Computed values

At the DFT-PBEsol level, AgAuSn (#107) (remark: doubtful) shows a mean carrier speed at the Fermi energy of 9.914 10⁵ m/s. At the rev-vdW-DF2 level, CuSnO2 (P4mm) shows a mean carrier speed at the Fermi energy of 3.659 10⁵ m/s. According to DFT-PBEsol, PtCoO2 (R-3m) (remark: doubtful: two programs disagree under PBEsol) has a mean carrier speed at the Fermi energy of 6.626 10⁵ m/s. According to WC, RhAl3 (#221) (remark: doubtful) has a mean carrier speed at the Fermi energy of 5.923 10⁵ m/s.